Calculated properties

When electrons in Br6Pb2Pd (P21/c, #14) is calculated with r2SCAN + SOC (remark: The undoped crystal's own electrons and holes change the coefficient by 10 μV/K or more up to 10¹⁸ per cm³ at 900 K, and the second set's often at heavier doping and lower temperature too. Those values hang on the gap, and on giving electrons and holes the same relaxation time. r2SCAN usually makes a gap too narrow. HSE06 gives these bands a gap of 2.34 eV), the thermopower S with 1e+18 carriers/cm³ at 300 K is -668 μV K⁻¹, the thermopower S with 1e+19 carriers/cm³ at 300 K is -470 μV K⁻¹, the thermopower S with 1e+20 carriers/cm³ at 300 K is -276 μV K⁻¹ and the thermopower S with 1e+21 carriers/cm³ at 300 K is -101 μV K⁻¹. We ran r2SCAN + SOC on electrons in BBa2FN2 (Pnma, #62) and found that its thermopower S with 1e+18 carriers/cm³ at 300 K is -518 μV K⁻¹, its thermopower S with 1e+19 carriers/cm³ at 300 K is -325 μV K⁻¹, its thermopower S with 1e+20 carriers/cm³ at 300 K is -168 μV K⁻¹ and its thermopower S with 1e+21 carriers/cm³ at 300 K is -67 μV K⁻¹. We ran HSE06 + SOC on holes in AuCsH3N (C2/c, #15) and found that its thermopower S with 1e+18 carriers/cm³ at 300 K is 506 μV K⁻¹, its thermopower S with 1e+19 carriers/cm³ at 300 K is 308 μV K⁻¹, its thermopower S with 1e+20 carriers/cm³ at 300 K is 116 μV K⁻¹ and its thermopower S with 1e+21 carriers/cm³ at 300 K is 20 μV K⁻¹. When electrons in CsGaHO10P3 (C2, #5) is calculated with r2SCAN + SOC, the thermopower S with 1e+18 carriers/cm³ at 300 K is -403 μV K⁻¹, the thermopower S with 1e+19 carriers/cm³ at 300 K is -212 μV K⁻¹ and the thermopower S with 1e+20 carriers/cm³ at 300 K is -68 μV K⁻¹.